chlorinated monoclinic HfO2(-111), with 2.3 terminal Cl and 6.9 bridging Cl per nm², tetrakis(tert-butoxo)hafnium adsorbed, 1.31 nm² cell by rev-vdW-DF2//r2SCAN+rVV10 (remark: not checked against measurements; includes the strain of a crowded layer) -> energy change on adsorption of the intact molecule (negative if bound) -0.87 eV
bare W(110), reaction MoOF4 → MoOF4* (between the inhibitors) at a full inhibitor layer of butanethiol (bound by BuSH → C4H9S* + ½ H2; 6.1 per nm²), less one molecule per cell,, 1.48 nm² cell, gas at 10 Pa by transition-state theory on rev-vdW-DF2//r2SCAN+rVV10 (remark: not checked against measurements; from a constrained structure, not a true saddle; the adsorbed precursor is ionized, so this holds only at about one per cell; the reference layer relaxed to a lower form; the top may be a constrained point on the way into the layer; with estimated vibrations) -> log10 of the first-order rate constant for reaction of the adsorbed species, in s⁻¹, at 400 °C 9.9
clean (100)-oriented TiN surface, reaction C8H18O3P* + H2 → OctPO3H2 + H* at a full inhibitor layer of octylphosphonic acid (bound by OctPO3H2 → PC8H18O3* + ½ H2; 5.0 per nm²), 1.78 nm² supercell, gas pressure 10 Pa by transition-state theory on optB88-vdW//r2SCAN+rVV10 (remark: r2SCAN+rVV10 missed its lab check on layers' densities and losses) -> Arrhenius activation energy for desorption of the gaseous product at 250 °C 3.49 eV, common logarithm of k_des in s⁻¹ for the volatile product at 250 °C -10.0
OH-terminated amorphous SiO₂ (4.1 OH nm⁻²), reaction O-H* + Hf(NMe2)4 → O-Hf(NMe2)3* + HNMe2 (Hf(NMe2)4 = tetrakis(dimethylamido)hafnium) at a full inhibitor layer of (dimethylamino)dimethyl(octyl)silane (bound by SiMe2(nOct)(NMe2) + H* → SiC10H23* + C2H7N; 2.8 per nm²), A = 1.45 nm² per cell by rev-vdW-DF2//r2SCAN+rVV10 (remark: not checked against measurements; a higher saddle may lie on the way; an unconfirmed saddle; one patch of a glass that a learned potential made; the slab has a lower form) -> transition-state energy relative to the separated reactants 2.06 eV, surface reaction barrier starting from the adsorbed state 2.94 eV